{"compound": "TiSiC₂", "space_group": "P3m1, no. 156", "method": "PBEsol", "remark": "doubtful", "average electronic part of the relative permittivity": 13.90}
{"compound": "Au₇Ag", "space_group": "Fm3̄m, no. 225", "method": "LDA", "remark": "doubtful: it includes the strain energy of another functional's geometry", "enthalpy of formation [eV per atom]": 0.04}
{"compound": "Cd₂PbSSe₂", "space_group": "P3̄m1, no. 164", "method": "PBE", "remark": "doubtful: the gap is so narrow that the bands may be inverted", "mh* (harmonic average over directions) [m_0]": 0.489}
{"compound": "Si₂C₃", "space_group": "R3m, no. 160", "system": "external pressure of 3 GPa", "method": "r2SCAN", "volume [A^3/atom]": 9.2}
{"compound": "ZrTe₂O₈", "system": "nanosheet", "method": "revPBE", "computed direct band gap [eV]": 2.618}
{"compound": "ZnMgSiO₄", "space_group": "Imma, no. 74", "system": "ε_biax = +1.6% in the (001) plane, all other strains zero", "method": "PBEsol", "mean NN distance [Å]": 1.868, "minimum distance from Zn to its nearest neighbors [Å]": 2.052, "d_max from Zn to its first coordination shell [Å]": 2.165}
{"compound": "AlGa₃Sb₄", "space_group": "R3m, no. 160", "system": "+1% uniaxial strain parallel to [0001]", "method": "r2SCAN+D3(BJ)", "elastic strain energy [meV atom⁻¹]": 0.819, "applied uniaxial stress (σ > 0 for tension) [GPa]": 1.008}
{"compound": "Zn₅MgS₆", "space_group": "P3m1, no. 156", "method": "LDA", "computed E_gap [eV]": 2.24}